Computed values

AlInGa2O6 in R3, #146
functional: MACE-MPA-0 (machine-learned potential)
C44: 73.66 GPa
maximum zone-centre vibrational frequency of the computational cell: 650.1 cm-1
enthalpy of mixing ΔH_mix from the R3 end members AlGa3O6 and AlIn3O6: 11.63 meV/atom
Poisson's ratio ν_H in the Hill approximation: 0.300
polycrystalline longitudinal sound velocity: 7.002 km s⁻¹
transverse sound velocity v_t of the polycrystalline aggregate: 3.745 km s⁻¹

TiMoSi4(110) surface in F222, #22, thickness t = 8.2 Å
functional: GGA-PBE
⟨d_NN⟩: 2.489 angstrom
film thickness t from the outermost nuclear positions: 7.333 angstrom
minimum atomic pair distance r_min: 2.425 angstrom

MoSeTe in P-6m2, #187
functional: PBE0@PBE
calculated largest gap near E_F: 1.732 eV
calculated gap between the highest occupied and lowest unoccupied levels: 1.732 eV

CrB(001) surface in Cmcm, #63, thickness t = 5.8 Å
functional: r2SCAN meta-GGA
remark: doubtful
E_vac − E_F: 4.90 eV
experiment: CrB (Cmcm): work function = 3.03 eV (298 K)